We ran r²SCAN on Ge substituting for P at the (110) antiphase boundary in cubic InP (indium phosphide) [F-43m] (after a lateral shift from the ideal structure, charge state -1) (remark: not checked against measurements; the reference site may not be converged) and found that its E_seg at the site nearest the fault plane, negative for binding is -0.419 eV. When a 5-layer stack of WSe2 in AbA BcB CbC BcB CbC stacking (stacking sequence read from the bottom up, capital letters denote anions) is calculated with DFT-LDA (remark: not checked against measurements), the computed energy gap is 0.9 eV. We ran DD-r2SCAN on Os_Zr in monoclinic zirconium dioxide (total magnetic moment 2 μB for q = 0 and 1 μB for q = -1) and found that its (0/-) CTL above the VBM is 3.93 eV and its (0/-) CTL below the CBM is 2.08 eV. We ran ωB97M-V//r2SCAN+rVV10 with a CCSD(T) cluster correction on the reaction GeH4(g) + H* → GeH3* + H2(g) (exchange with a surface group; the molecule's Ge atom gives one of its own H atoms to the leaving group, and takes the surface's) at a surface Si atom on H-covered Si(110) (1.25 nm² cell) (remark: not checked against measurements) and found that its transition-state energy relative to the adsorbed state is 2.22 eV, its ETS − E(separated reactants) is 2.03 eV, its reverse activation barrier measured from the adsorbed final state is 2.30 eV and its maximum uphill energy along the full pathway through desorption, from any state to any later one is 2.22 eV. When the reaction O-H* + AlMe2(OiPr) → O-AlMe(OiPr)* + CH4 (first ligand exchange) on hydroxylated monoclinic HfO2(-111), with 2.3 terminal OH and 2.3 bridging OH per nm² (computational cell spanning 1.31 nm^2) is calculated with r2SCAN+rVV10 (remark: charges from the smooth valence density), the net charge on the reacting H atom from Bader analysis of the transition state is 0.53 e, the net charge on the reacting Al atom from Bader analysis of the transition state is 2.42 e and the net charge on the reacting C atom from Bader analysis of the transition state is -0.62 e. When an O atom (bonded to 2 Ge of the surface) of reacted O2 (split into 2 × O (on Ge)) on clean Ge(100)-p(2×2) with buckled dimers (0.78 nm⁻² coverage) is calculated with r2SCAN+rVV10 (remark: other products may be lower), the O–Ge bond length to the surface is 1.81 angstrom and the height h above the top non-H atom of the adsorbate-free slab is 0.0 angstrom. When gaseous SbCl3(NH3)⁻ (doublet, in loosely held pieces, anion of: amminetrichloroantimony) is calculated with ωB97X-D3(BJ), the distance between the closest pair of antimony and chlorine atoms is 2.369 angstrom and the internuclear separation R(Sb–N) is 3.885 angstrom. We ran ωB97X-D3(BJ) on the transition state of the gas-phase abstraction Nb(CH3O)5 + H → Nb(CH3O)4(HCHO) + H2 (doublet path) and found that its imaginary frequency ν‡ (absolute value) is 1296 cm^-1, its Hirshfeld charge of the first reactant fragment is 0.05 e and its integrated spin density on the atoms of reactant 1 is 0.54. We ran PBEsol + non-self-consistent spin-orbit coupling on rescaled r2SCAN geometries on an unsupported 0.8-nm-thick nanosheet with (0001) faces, made of hexagonal MoP (molybdenum phosphide) [P-6m2] (5 atomic planes, Mo termination on each side, ordered N adsorption on the top surface at 5.5 atoms nm⁻², [1-100] transport at 300 K) (remark: not checked against measurements) and found that its ballistic conductance per unit width G/W is 4.94 G₀/nm, its area-normalized ballistic conductance is 0.485 ×10¹⁵ S/m², its ratio of ballistic conductance per cross-sectional area to that of the bulk is 0.783 and its σ/σ_bulk (same constant τ) is 0.293. We ran DD-r2SCAN on C_O in low quartz (silica) (total magnetic moment 1 μB for q = -1 and 0 μB for q = -2) (remark: one vibration describes it poorly; such values missed their lab check) and found that its mean number of phonons emitted (Huang–Rhys factor) on relaxing in charge state -1 from the charge -2 geometry is 24, its effective vibrational energy ħΩ of the charge -1 state along the -1/-2 configuration coordinate is 78 meV, its mean number of phonons emitted (Huang–Rhys factor) on relaxing in charge state -2 from the charge -1 geometry is 34, its effective vibrational energy ħΩ of the charge -2 state along the -1/-2 configuration coordinate is 64 meV and its emission FWHM at 0 K for hole capture in charge state -2 is 0.55 eV. When an O vacancy near the SiO₂/strained-Si₀.₅Ge₀.₅(001) interface, strain set by Si (molecular O₂ reference state, Fermi level at Ev of Si₀.₅Ge₀.₅, site bonded to 2 Si lying 2.1 Å into amorphous SiO₂ from interface 2) is calculated with HSE (remark: one site in one model; the defect moves or rebonds away from this site; not checked against measurements), the E_f (q = +2) is 8.27 eV and the E_f (q = +1) is 7.57 eV. We ran HSE06 on r2SCAN geometries on an O atom (bonded to 3 In and 1 Ga at 1.82 to 2.46 Å) in non-crystalline In–Ga–Zn oxide with [In]:[Ga]:[Zn] = 10:1:1 (quenched sample no. 1, free of defects) (remark: such values missed their lab check; a learned potential made the glass) and found that its nuclear quadrupole coupling constant C_Q of ¹⁷O is 3.64 MHz. When Al_In in rhombohedral ZnInGaO₄ (indium gallium zinc oxide) [R3m] (ordered approximant, 1×10²⁶ neutral defects/m³) is calculated with HSE06 (partly with r2SCAN force constants) + T-matrix and Boltzmann transport (remark: the same calculation in r2SCAN missed its lab check; the real, disordered material conducts heat much less well), the average rate of phonon scattering by defects at 0.5 THz is 0.012 ns⁻¹, the average rate of phonon scattering by defects at 1 THz is 0.18 ns⁻¹, the average rate of phonon scattering by defects at 1.5 THz is 0.90 ns⁻¹, the average rate of phonon scattering by defects at 2 THz is 2.1 ns⁻¹, the average rate of phonon scattering by defects at 3 THz is 22 ns⁻¹ and the average rate of phonon scattering by defects at 4 THz is 33 ns⁻¹. When N_C-O_C in cubic C (carbon) [Fd-3m] (charge +1, atom: O with 3 C at 1.51 to 1.52 Å, part of the defect) is calculated with HSE06 ΔSCF on r2SCAN geometries (remark: such values missed their lab check), the O 1s core-level binding energy shift relative to interstitial O in charge state 0 is 3.33 eV. When Gd-doped wurtzite AlN with Gd on 8.33% of cation sites (uniform switching path through layered-hexagonal, (0001) film, ε_biax = +3%, one quasirandom Al₄₄Gd₄N₄₈ cell) is calculated with r2SCAN+rVV10 (remark: not checked against measurements), the ΔEsw (switching barrier) is 225.9 meV per formula unit and the E_reversed − E_initial (dopants fixed in place) is 0.7 meV per formula unit. When a 5-layer stack of MoS2 in AbA CaC AbA BaB AbA stacking (sites lettered from the bottom, anions in capitals) is calculated with rev-vdW-DF2 with spin-orbit coupling (remark: not checked against measurements), the site-averaged electrostatic potential difference φ_2 − φ_1 (layers indexed bottom to top) is 70.1 mV, the site-averaged electrostatic potential difference φ_3 − φ_2 (layers indexed bottom to top) is -62.0 mV, the site-averaged electrostatic potential difference φ_4 − φ_3 (layers indexed bottom to top) is -1.7 mV and the site-averaged electrostatic potential difference φ_5 − φ_4 (layers indexed bottom to top) is -8.7 mV. When substitutional Cl on the O site in amorphous In-Zn-O (In:Zn = 2:1) (EF = CBM, chemical-potential references ½Cl₂, ½O₂) is calculated with HISS (remark: a learned potential made the glass; not checked against measurements; the sites that gave a value needn't be typical; some sites trap no further electrons; some of its traps are shallow in r2SCAN, and may ionise in a larger cell), the formation energy standard deviation among defect sites, charge -1 is 0.86 eV. When W_Ga in monoclinic ordered Ga₀.₁₂₅Al₀.₈₇₅N [Cm] (ordered alloy, elemental reference states for all atomic chemical potentials) is calculated with rev-vdW-DF2 with HSE06 band edges (remark: not checked against measurements), the formation energy ΔEf with the Fermi level at the center of the bandgap is 3.44 eV and the most stable charge state with the Fermi level at midgap is 1 e. We ran PBE0-D3(BJ)/SMD//B3LYP-D4 on the aqueous cleavage of the Sn-O bond of Sn(OH)3-OZn(OH)(H2O)2 (a cluster model of an oxide of In, Ga, Zn or Sn, such as IGZO or ITO) by HF with H3O⁺ (pathway with the new ligand coordinating to the metal first, 3 additional explicit waters, preformed etchant complex at 1 mol/L) (remark: this method missed its lab check; the change with temperature is unreliable; the metal has fewer neighbors than in many solids, so may react far more easily than its film; the metal may hold too few waters; ωB97M-V's barriers on metals are below measured ones; forms with a further bridge, which can be much lower, were left out) and found that its log10 of the reaction rate per bond in 1/s from the Eyring equation at 80 °C with the preassociated etchant complex at 1 M is 8.0. When gaseous RuMeF2⁺ (quintet, cation of: difluoro(methyl)ruthenium) is calculated with ωB97X-D3(BJ) (remark: a ground state's spin is unsure), the internuclear separation R(Ru–C) is 2.007 angstrom, the r(Ru-F) (center to ligand) is 1.818 angstrom, the θ_C-Ru-F is 97 deg and the angle between two Ru–F bonds is 166 deg. When the gas-phase reaction SiH2I2 + H2O → SiH2I(OH) + HI is calculated with ωB97M-V//PBE0-D3(BJ) (remark: not checked against measurements; the barrier from the reactants' complex may be much higher), the single-step enthalpy barrier at 298 K from separated reactants is 41.4 kJ mol⁻¹, the ΔG‡ (298 K, 1 bar), one step, relative to separated reactants is 86 kJ mol⁻¹, the ΔG‡ (500 K, 1 bar), one step, relative to separated reactants is 116 kJ mol⁻¹ and the ΔG‡ (700 K, 1 bar), one step, relative to separated reactants is 146 kJ mol⁻¹. We ran r2SCAN with half a core hole on an O atom (of a hydroxyl; neighbours Zn at 2.03 Å (which has 4 O), Zn at 2.11 Å (5 O), In at 2.28 Å (5 O); H at 1.002 Å; 1.0 Å from the defect) at interstitial H (charge +1; as a hydroxyl; nearest metals Zn at 2.4 Å, Zn at 2.5 Å, Zn at 2.7 Å, Ga at 2.9 Å and In at 2.9 Å) in non-crystalline In–Ga–Zn oxide with [In]:[Ga]:[Zn] = 1:3:6 (remark: such values missed their lab check; a learned potential made the glass) and found that its change in oxygen K-edge X-ray absorption onset energy from that of the same atom without the defect is 2.36 eV and its shift of the intensity-weighted mean energy of the O K-edge absorption vs. the same atom with the defect absent is 1.41 eV. We ran r²SCAN on an O atom (bonded to 3 In; 3.32 Å from the defect) at an O vacancy holding one H (charge +1; as H on metal; the missing O was bonded to 3 In; nearest metals In at 1.6 Å, In at 2.2 Å, In at 2.4 Å, In at 3.1 Å and In at 3.8 Å) in amorphous In2O3 (remark: not checked against measurements; a learned potential made the glass; includes a lasting rearrangement of the glass; without the cell's charged background, about 0.2 eV higher per unit of positive charge; with the core hole its sign may differ) and found that its O 1s XPS binding energy shift (initial-state approximation) referenced to the mean of all O sites in the defect-free film is 0.13 eV and its defect-induced initial-state shift in the O 1s binding energy of the same atom is 0.18 eV. When a free-standing (111) film of 4 cation layers cut from cubic (fluorite, Fm-3m) CeO2 (bare) is calculated with PBEsol on r2SCAN+rVV10 geometries (remark: not checked against measurements), the surface energy σ (mean of both faces) is 0.8 J/m^2, the energy relative to the bulk cubic (fluorite, Fm-3m) phase is 329.4 meV per cation and the absolute electrostatic potential energy difference between the vacuum regions on either side of the slab is 0.00 eV. When the NH₃ adsorbate on Ru(0001) precovered with ethylcyclopentadienyl at an areal density of 1.9 nm⁻² (periodic surface cell of 1.59 square nanometres) is calculated with rev-vdW-DF2 (remark: this method missed its lab check on clean surfaces), the Ead (negative = bound) is -0.80 eV. We ran r2SCAN+rVV10 on the removal of one surface atom as Mo(g) on initially bare Mo(110), after adsorbing 4.8 S per nm² (0.84 nm² cell) (remark: not checked against measurements; an upper bound) and found that its E_removal (easiest site found, any ligands from the surface) is 7.16 eV. We ran r2SCAN+rVV10 on Lu-doped wurtzite GaN with Lu on 33.3% of cation sites ((0001) growth plane, +1% biaxial strain, disorder represented by a single quasi-random Ga₃₂Lu₁₆N₄₈ supercell) (remark: not checked against measurements) and found that its clamped static relative permittivity perpendicular to the c axis is 10.68 and its static dielectric constant along c at fixed strain is 13.66. We ran GGA-PBEsol on complex of one Ca atom on an Si site and one Si vacancy in rhombohedral CaSi₂ (calcium disilicide) [R-3m] (remark: the same calculation in r2SCAN missed its lab check on diffusion in compounds; a lower path may exist; may not be converged with the cell's size) and found that its c-axis migration barrier is 4.18 eV and its Q∥c (formation plus migration), stoichiometric crystal at 300 °C is 7.23 eV. We ran ωB97M-V//PBE0-D3(BJ) on the gas-phase reaction GeH4 + H2O → GeH3(OH) + H2 (remark: not checked against measurements) and found that its ΔH_298K for the reaction is -0.8 kJ mol⁻¹, its Gibbs free energy change of the reaction at 298 K and 1 bar is 0.0 kJ mol⁻¹, its Gibbs free energy change of the reaction at 500 K and 1 bar is 0.0 kJ mol⁻¹ and its Gibbs free energy change of the reaction at 700 K and 1 bar is -1 kJ mol⁻¹. We ran GGA-PBEsol on Ba-doped SrTiO₃ perovskite (4 Ba replacing Sr per 8 f.u.) (one quasi-random cell, (001) film at -1% biaxial strain, space group P42mc, pseudocubic axes a ≤ b, single domain at 0 K and fixed strain) (remark: the same calculation in r2SCAN+rVV10 missed its lab check; for one orientation of the dopants; the cell is polar, so this may be a frozen ferroelectric's response; omits the quantum motion that keeps real SrTiO3 non-polar) and found that its relative permittivity normal to the film between −1 and +1 MV/cm is 40.6, its polarisation response to a 1 MV/cm field normal to the film, in the less polarisable sense is 3.22 μC/cm2 and its stored energy density at an out-of-plane field of 1 MV/cm in the stiffer direction is 1.56 J/cm³. When an In atom (with a share of the trapped electrons; neighbours O at 2.07, 2.13, 2.20 and 2.22 Å; nearest metal Ga at 2.99 Å; 1.97 Å from the defect) at an O vacancy (charge 0; the missing O was bonded to 3 In; nearest metals In at 1.8 Å, In at 2.0 Å, In at 2.0 Å, Ga at 3.2 Å and In at 3.6 Å) in amorphous In-Ga-O with In:Ga = 1:1 is calculated with r²SCAN (remark: such values missed their lab check, which had only other elements; a learned potential made the glass), the ¹¹⁵In nuclear quadrupole coupling constant (C_Q) is -213 MHz and the η (EFG) is 0.32. We ran a collision-limit estimate on ωB97M-V//PBE0-D3(BJ) on the gas-phase reaction MoO2(NEtMe)2 → MoO2(NEtMe) + NEtMe (remark: not checked against measurements) and found that its log10 of an upper bound on the high-pressure rate constant in s⁻¹ at 200 °C is -14.2, its log10 of an upper bound on the high-pressure rate constant in s⁻¹ at 300 °C is -8.1 and its log10 of an upper bound on the high-pressure rate constant in s⁻¹ at 400 °C is -3.9.